First-principles data

At the PBEsol+SOC level, the (10$\bar{1}$0) C14 Be$_{2}$Re surface (3.8 Å film) (remark: doubtful: it includes the strain energy of another functional's geometry) shows a surface energy per unit area of 3.89 J/m^2.
At the GGA-PBEsol level, a neutral Mo-on-Ir antisite in WMoRu4Ir2 in Amm2 (32-atom cell, from the pure elements) shows an E$_{f}$ of 1.13 eV.
According to r²SCAN+rVV10, the (1 0 0) orthorhombic CaLa$_{2}$Ni$_{2}$ surface in Cmmm, no. 65 (4.1 Å film) has a D(E) averaged from about 0.2 eV below to about 0.2 eV above E$_{F}$ of 0.743 states/eV per atom.
According to r²SCAN, monoclinic Ca$_{2}$LaYAl$_{4}$Si$_{4}$ in C2/m, no. 12 has a mean nearest-neighbour (NN) distance of lanthanum for a coordination number of 12 of 3.269 Å and a mean nearest-neighbour (NN) distance of yttrium for a coordination number of 12 of 3.245 Å.
At the GGA-PBEsol level, the (0 0 1) cubic Hf$_{4}$AuS$_{8}$ surface in F$\bar{4}$3m, no. 216 (15.6 Å film) shows a surface energy per unit area of 0.44 J/m^2.
At the GGA-PBEsol level, rhombohedral Rb$_{2}$MoWCl$_{12}$ in R$\bar{3}$m, no. 166 (remark: doubtful: the cells may be in different spin or electronic states, so their differences needn't come from the stated change) shows a ΔE$_{mix}$ vs. R$\bar{3}$m RbWCl$_{6}$ and R$\bar{3}$m RbMoCl$_{6}$ of -11.32 meV/atom.
According to r²SCAN+SOC, Cd substituting for Hg in AgHg2InTe4 in I-42m (1 in 8) (remark: doubtful: it includes the strain energy of another functional's geometry) has a substitution energy of -0.64 eV.
At the LDA+U level, the (311) surface of CmO2 in Fm-3m (9.7 Å film) (remark: doubtful) shows a D(E) averaged from about 0.2 eV below to about 0.2 eV above E$_{F}$ of 0.555 states/eV per atom and a degree of spin polarisation around E$_{F}$ of 100 %.
According to GGA-PBEsol, P at the As position in cubic IrAs$_{3}$ in Im$\bar{3}$, no. 204 (1 in 24) has a substitution energy of -0.26 eV.
According to GGA-PBEsol, a neutral vacant Ag site (next to 7 Ag, 2 Au and 2 Sn) in trigonal Au$_{3}$Ag$_{7}$Sn in P3m1, no. 156 (33-atom cell) has a D(E) averaged from about 0.4 eV below to about 0.4 eV above E$_{F}$ of 0.291 states/eV per atom.
At the mBEEF level, Ca at the Pt position in delafossite PtCoO$_{2}$ (7.69% Ca) shows a D(E) averaged from about 0.4 eV below to about 0.4 eV above E$_{F}$ of 0.141 states/eV per atom.
According to r²SCAN+SOC, monoclinic Mg$_{3}$Hf$_{2}$TaN$_{6}$ in C2/m, no. 12 has a computed band-gap energy of 0.00 eV.
According to BEEF-vdW, epsilon-Fe$_{5}$Al$_{8}$ has a D(E) averaged from about 0.4 eV below to about 0.4 eV above E$_{F}$ of 0.527 states/eV per atom, a degree of spin polarisation around E$_{F}$ of -52.88 % and a maximum spin magnetic moment on a single atom of 1.901 μB.
At the r²SCAN level, the (0 0 1) monoclinic Au$_{3}$GaSn surface in P2$_{1}$/m, no. 11 (8.6 Å film) shows a surface energy per unit area of 0.61 J/m^2.
At the vdW-DF2 level, orthorhombic ScTi$_{7}$In$_{2}$C$_{4}$P$_{2}$ in Aem2, no. 39 (far pair) shows a D(E) averaged from about 0.4 eV below to about 0.4 eV above E$_{F}$ of 0.533 states/eV per atom.
According to GGA-PBEsol, a film, in (100) orientation, of ZrRh$_{2}$ (about 11 Å thick, with Pt for the outermost Rh) has an electron work function of 4.17 eV.